Simulation summary

Sc6NpO12 (R-3)
functional: PBEsol
ΔE_f: -3.46 eV/atom

NaCrH4 (P21)
functional: r2SCAN
spin polarisation of the current along its most favourable direction: 0.0 %
largest altermagnetic splitting between spin-up and spin-down bands: 0.00 eV
mean altermagnetic spin-splitting energy ⟨ΔE⟩: 0.000 eV
energy by which the lowest altermagnetic ordering is favored over its best non-AM competitor: -211.5 meV per magnetic atom

B1 table salt
functional: r2SCAN+rVV10
ΔE_f: -2.15 eV/atom
lab value: formation enthalpy = -2.132 eV/atom (298 K)

La2SnTe3 (Pccm)
functional: HSEsol
computed band gap E_g: 0.00 eV

VRuGe (F-43m)
functional: PBEsol
D_calc: 7.88 g cm⁻³
D(E_F): 1.64 per eV per atom

RbTl4Br5 (Cmcm)
functional: HSE06
computed smallest direct band-gap energy E_g,dir: 3.27 eV
computed band gap with SOC: 2.77 eV

RbOsO3 (P-6m2)
functional: r2SCAN
D_calc: 6.44 g cm⁻³
formation energy ΔE_cp relative to the most competing phases: 21 meV/atom
atomisation energy per atom: 4.89 eV/atom

RbBH4 (rubidium tetrahydroborate) (Fm-3m)
functional: r2SCAN+rVV10
volume: 14.0 Å³ per atom

FeHPO3 (C2/m)
functional: r2SCAN+U
ΔE_f: -1.74 eV/atom

Al2VF9 (P-3m1)
functional: r2SCAN+U
D_calc: 3.04 g cm⁻³
formation energy ΔE_cp relative to the most competing phases: 22 meV/atom

Hg2OI (P2/m)
functional: r2SCAN
r2SCAN-calculated ε_inf: 5.98

LiNbO3-type FeScO3 (R3c)
functional: r2SCAN+U
net magnetization: 0.00 Bohr magnetons per atom

BeWO4 (beryllium tungstate) (F-43m)
functional: HSE06
computed band gap E_g: 6.40 eV

Cu4Au2O7 (C2)
functional: a test of r2SCAN's magnetic order (no splitting calculated)
average altermagnetic spin splitting (HSE06): 0.000 eV

Li3Ni2Si2 (R-3m)
functional: derived from the RPA on formation and cohesion (on PBEsol's orbitals)
random-phase approximation (RPA) formation energy E_f normalized per Li atom: -0.91 eV

KNi5SiAs2 (P4/mmm)
functional: r2SCAN
D_calc: 6.16 g cm⁻³
atomisation energy per atom: 4.30 eV/atom
D(E_F): 0.444 per eV per atom

V2O5 (vanadium(V) oxide) (C2/m), element: Li
functional: r2SCAN+rVV10
mean potential for lithium intercalation: 3.80 V
Li intercalation capacity: 72 mAh/g

Mn2CrCl6 (Pnnm), transition: Néel
functional: r2SCAN+U fit to orders, Monte Carlo
T_N (fit to magnetic configurations): 69 K

LiGdAu2P2 (P-3m1)
functional: r2SCAN
volume: 18.5 Å³ per atom

SrHgHf2O6 (R32)
functional: G0W0 with spin-orbit coupling
computed band gap E_g: 3.41 eV

SrAgSF (P4/nmm)
functional: r2SCANh
net magnetization: 0.00 Bohr magnetons per atom

ThSbTe (P4/nmm)
functional: PBE
computed band gap E_g: 0.00 eV

TaOs (Cmcm)
functional: PBE
volume: 16.7 Å³ per atom

UTiO4 (C2/c)
functional: r2SCAN
D_calc: 8.00 g cm⁻³
formation energy ΔE_cp relative to the most competing phases: 56 meV/atom
atomisation energy per atom: 7.04 eV/atom

UPd2Ge2 (I4/mmm)
functional: PBE
ΔE_f: -0.45 eV/atom

LaMo2Al4 (I4/mmm)
functional: r2SCAN
net magnetization: 0.00 Bohr magnetons per atom

CsMnHfSbTe2 (Cmcm)
functional: HSE06
computed band gap E_g: 0.31 eV

HgCdSe2 (P212121)
functional: r2SCAN+rVV10
ΔE_f: -0.44 eV/atom

MnCoAs (F-43m)
functional: r2SCAN
computed band gap E_g: 0.00 eV

MnFeF6 (C2/m)
functional: r2SCAN+U
highest magnetic moment on any atom: 4.08 μ_B
saturation magnetization: 0.33 T
energy change from FM to the most stable non-FM ordering: -37.9 meV per magnetic atom

ScCrN2 (C2/m)
functional: HSE06
computed band gap E_g: 2.22 eV

wurtzite-derived cadmium germanium nitride
functional: r2SCAN
K_0: 162 GPa